DFT results

hexagonal perovskite Ba5Nb4O15 by r2SCAN meta-GGA => B_0 122 GPa
BaPt5As (P4/mmm, No. 123) by r2SCAN meta-GGA => B_0 139 GPa
Y16NiW7O48 (P1, No. 1) by r2SCAN meta-GGA => mass per unit volume 6.31 g/cm^3, decomposition energy ΔE_d (compound minus competing phases) 45 meV atom⁻¹, atomization energy per atom 6.82 eV/atom
KPtN (P42/mmc, No. 131), neutral N monovacancy, N-rich limit by r2SCAN meta-GGA => formation energy E_f 2.85 eV
Pb5Bi3 (113) (Amm2, No. 38) by r²SCAN+rVV10 (remark: perhaps lowered by a distortion) => surface energy γ 0.44 J/m2
CrSiS3 (R-3) by HSE06 hybrid DFT => calculated smallest direct gap 2.53 eV
Nb7Zn6 (11-23) (R-3m, No. 166) by r2SCAN meta-GGA => surface energy γ 2.23 J/m2
SrNi2(AsO4)2 (R-3, No. 148), start: r²SCAN by spin-polarised G0W0@r²SCAN (with r²SCAN+U's spin-orbit coupling added) => r2SCAN+G0W0 band gap with SOC 4.31 eV, conduction band edge spin splitting (r2SCAN+G0W0 with SOC) 0.00 eV, E(lowest empty d) − E_CBM (G₀W₀/r²SCAN + SOC) 0.56 eV